DFT results

1. clean (101̄0)-oriented ruthenium surface, recoil ejection of Ru from the surface, 0 K, 0.92 nm² cell, one trajectory: Ru kicked outward along the normal with 8.884 eV, 10 Ru-Ru bonds to the surface, 0.68 Å below the topmost atom: r2SCAN molecular dynamics normal translational energy En of Ru at time 109.38 fs 2.10 eV, normal translational energy En of Ru at time 139.52 fs 1.24 eV, normal translational energy En of Ru at time 175.38 fs 0.75 eV, normal translational energy En of Ru at time 223.38 fs 0.49 eV